At the DFT-HSE06 level, ordered In<sub>0.25</sub>Al<sub>0.75</sub>As in I-42m shows a calculated E<sub>g</sub>^dir of 2.173 eV.

At the vdW-DF3-opt2 level, RhCsSe<sub>2</sub> in R-3m shows a formation energy from the elements of -0.72 eV/atom.

At the SevenNet-l3i5+D3(BJ) (machine-learned potential) level, I4 O1 Rb1 Ta1 in C2 shows a volume per atom of 33.4 Å³/atom.

According to DFT-r2SCAN, Cu3Au-type Ir<sub>3</sub>Nb (+0.75% equibiaxial strain in (001)) (remark: without LO-TO splitting) has a highest-frequency Γ mode without LO–TO splitting of 166 cm⁻¹.